Simulation summary

Calculations on LaFeCN [P4/nmm] (under an applied pressure of 10 GPa) with r²SCAN yield an electronic density of states near the Fermi level (within about 0.2 eV) of 0.366 states/eV per atom.